Calculated properties

Compound, Space group, Theory, Result
Ca2CuNiN2, "P42/mnm, #136", DFT (r2SCAN), formation energy -0.69 eV/atom
SnGe3O8, "Immm, #71", evGW0, computed band gap 4.05 eV
Hf2Al3 (101), "Fdd2, #43", DFT (r2SCAN), surface energy 1.93 J/m2
MgSn2Te3, "P-3m1, #164", r2SCAN+rVV10, formation energy -0.49 eV/atom